First-principles data

Q: What does harmonic transition-state theory on RPBE//rev-vdW-DF2 give for the reaction Ru(dmpd)2* → Ru(dmpd)* + dmpd* on Ru(10-11) (dmpd: 2,4-dimethylpentadienyl) (remark: the path may rise further; only an estimate, as no saddle converged)?
A: The common logarithm of the rate constant of the back reaction in s⁻¹ per site, at 300 °C and unit coverages is -16.2 and the log10 of the reaction probability per incident gas molecule at 300 °C is -13.3.